Simulation summary

We ran hybrid DFT (HSE06) on SrSn2Se3 (110) (Pmc21) (11.3 Å thick film) and found that its ionization potential (IP) is 4.42 eV. We ran DFT (r2SCAN) on MgPbSe2 (11-20) (R3m) (6.0 Å thick film) and found that its ionization potential (IP) is 5.22 eV. We ran HSE12+SOC on ThNCl (100) (P4/nmm) (12.1 Å thick film) and found that its ionization potential (IP) is 5.28 eV. We ran HISS on CaYAgS3 (100) (P21/m) (14.6 Å thick film) and found that its ionization potential (IP) is 6.38 eV. When Na2CdSTe (11-20) (P3m1) (11.4 Å thick film) is calculated with WC, the ionization potential (IP) is 4.71 eV. We ran HISS on the (100) surface of MgZn2WN4 (I-42m) (7.0 Å film) and found that its ionization potential (IP) is 6.89 eV. We ran hybrid DFT (HSE06) on La2RuAlO6 (11-20) (R-3) (5.5 Å thick film) and found that its ionization potential (IP) is 5.65 eV. We ran r2SCAN+D3(BJ)-ATM on an isolated sheet of V2CdBr6 (C2/m) (layer count 2) (remark: not the ground state) and found that its ionization potential (IP) is 5.34 eV. We ran HISS on the (110) surface of triclinic CuWO4 (P-1) (3.4 Å film) (remark: not the ground state; doubtful: this k-mesh is coarse for a metal) and found that its ionization potential (IP) is 9.26 eV. When a S-for-Se substitution in a sheet of TeSe2 (sublattice concentration 1/24) is calculated with SCAN+rVV10, the ionization potential (IP) is 5.88 eV. We ran DFT (r2SCAN) on CdSbO2Cl (010) (P21/m) (12.0 Å thick film) and found that its ionization potential (IP) is 6.10 eV. We ran BEEF-vdW on an isolated sheet of ordered W0.5Mo0.5S2 (Cmm2) (layer count 2) and found that its ionization potential (IP) is 5.75 eV. We ran TM on YWN3 (100) (Ama2) (3.7 Å thick film) and found that its ionization potential (IP) is 4.23 eV. When alpha-PbCl2-type MnF2 (001) (3.4 Å thick film) is calculated with DFT (r2SCAN) (remark: not the ground state), the ionization potential (IP) is 6.01 eV. When InPS2Se2 (100) (C2) (14.7 Å thick film) is calculated with DFT (r2SCAN), the ionization potential (IP) is 6.21 eV. When the (010) surface of CuAlSTe (Cc) (4.0 Å film) is calculated with HSE03, the ionization potential (IP) is 6.00 eV. We ran hybrid DFT (HSE06) on FrKI2 (11-20) (R-3m) (13.0 Å thick film) and found that its ionization potential (IP) is 5.80 eV. When Cd3SSe2 (10-10) (P63mc) (3.7 Å thick film) is calculated with hybrid DFT (HSE06), the ionization potential (IP) is 6.12 eV. When the (010) surface of Cs2SnZn2Te4 (C2/m) (6.7 Å film) is calculated with DFT-PBEsol, the ionization potential (IP) is 2.99 eV. We ran r2SCAN+SOC on Sr2NbN3 (001) (C2/c) (18.7 Å thick film) and found that its ionization potential (IP) is 4.09 eV. We ran HISS+SOC on BaGaGeH (11-20) (P3m1) (8.6 Å thick film) and found that its ionization potential (IP) is 3.98 eV. When an isolated sheet of Bi2Se2Te (R3m) (layer count 2) is calculated with HISS (remark: doubtful), the ionization potential (IP) is 5.43 eV. We ran HISS on the (010) surface of Ga3AlSeTe5 (Cm) (8.3 Å film) and found that its ionization potential (IP) is 6.15 eV. When an isolated sheet of ordered In2S1.5Se1.5 (Pm) (1-layer) is calculated with sX-LDA (remark: doubtful), the ionization potential (IP) is 5.56 eV.